Computed values

## CdSnAs2(110) (I-42d) grown on AgAlTe2(110) (I-42d)
r2SCAN+rVV10 results
remark: not checked against measurements
valence band offset E_v(CdSnAs2) − E_v(AgAlTe2): 0.12 eV
conduction band offset E_c(CdSnAs2) − E_c(AgAlTe2): -1.46 eV

## Sr3BiN(100) (Pm-3m) contacted by ZrC(100) (Fm-3m)
r2SCAN+rVV10 with HSE06 band edges results
remark: this method failed a lab check: a barrier's change between two metals on one substrate
barrier height Φ_Bn: 0.61 eV

## CuAlSe2(110) (I-42d) grown on ZnGeP2(110) (I-42d)
r2SCAN+rVV10 with dielectric-dependent hybrid r2SCAN band edges results
remark: not checked against measurements
valence band offset E_v(CuAlSe2) − E_v(ZnGeP2): -0.34 eV
conduction band offset E_c(CuAlSe2) − E_c(ZnGeP2): 0.34 eV

## NbO2(101) (I41/a) grown on ZrSe2(0001) (P-3m1)
r2SCAN+rVV10 with HSE06 band edges results
valence band offset E_v(NbO2) − E_v(ZrSe2): -0.59 eV
conduction band offset E_c(NbO2) − E_c(ZrSe2): 0.08 eV

## Mo2B/Ga2AsP(001)
DFT-r2SCAN results
interfacial energy γ: 1.07 J/m^2

## Y3Ge4(001) (Cmcm)/WS2(0001) (P63/mmc) junction
r2SCAN+rVV10 results
shortest film–substrate distance: 2.87 Å
interfacial dipole shift: -1.30 eV

## TiAl3/Ga2AsP(001)
DFT-r2SCAN results
interfacial energy γ: 0.69 J/m^2

## NiSi/Si(001), with interfacial Sc
r2SCAN with HSE06 band edges results
remark: this method failed its lab check
barrier height Φ_Bn: 0.41 eV
barrier height Φ_Bp: 0.71 eV

## interface between amorphous Mg0.7Ti0.3O1.3 and GaN
dielectric-dependent PBE0 results
remark: a learned potential made the glass
theoretical E_g (insulator): 5.849 eV

## β-Al1.5Ga0.5O3/β-AlIn0.25Ga0.75O3, coherently strained to (010)-oriented β-AlGaO3
a dielectric-dependent hybrid + SOC results
remark: this method failed a lab check: barrier for holes
valence band offset E_v(β-Al1.5Ga0.5O3) − E_v(β-AlIn0.25Ga0.75O3): -0.056 eV

## La impurity in Ti at T = 900 K
DFT-r2SCAN results
ΔG_seg at grain boundaries: -0.307 eV
GB segregation energy at the energetically preferred site: -0.562 eV
excess volume per solute atom: 13.020 Å³

## InGaSb2(112) (P-4m2) [zincblende (110)] grown on CdZnTe2(100) (P-4m2) [zincblende (110)], fit 3
r2SCAN+rVV10 with dielectric-dependent hybrid r2SCAN band edges results
remark: not checked against measurements
valence band offset E_v(InGaSb2) − E_v(CdZnTe2): 0.92 eV
conduction band offset E_c(InGaSb2) − E_c(CdZnTe2): -0.83 eV